Simulation summary

In6Ga2Te3Se5 (space group Pm), (001) in-plane biaxial strain of -1% / PBE+D3(BJ) / theoretical smallest direct gap 0.231 eV
Li2TaSe2 (space group P-4m2) / GGA-PBEsol / density 5.910 g/cm³ / mean distance to the nearest neighbour 2.553 Å / lattice constant a 3.830 Å / lattice constant c 6.757 Å / mean distance from the Ta site to its 4 nearest neighbours 2.552 Å
ordered Sn0.375Si0.125Ge0.5 (space group P3m1), (11-20) in-plane biaxial strain of -3.6% / PET-OMAD-S+D3(BJ) (machine-learned potential) / volume 24.9 Å³/atom
Sr2Pb2ZrSnTi2O12 (space group I4mm), (110) in-plane biaxial strain of -2% / GGA-PBEsol / strain normal to the (110) plane 1.427 %
AlVTe4, sheet, +1.6% biaxial strain in its plane / GGA-PBEsol / mean distance to the nearest neighbour 2.721 Å / height between the outermost atoms 3.454 Å / shortest distance from V to its first shell of neighbours 2.681 Å / longest distance from V to its first shell of neighbours 2.746 Å
Sc4YInN6 (space group C2/m) / LDA (remark: doubtful: it includes the strain energy of another functional's geometry) / energy of formation -1.92 eV/atom
Ca2Cu6P5 (space group I4/mmm), +2% biaxial strain in (001), no Poisson relaxation / AM05 / density of states within about 0.4 eV of the Fermi level 0.212 states/eV per atom
AlB6P7 (space group Fmm2) / PET-OMAD-S (machine-learned potential) (remark: doubtful: it includes the strain energy of another functional's geometry) / energy of formation 0.10 eV/atom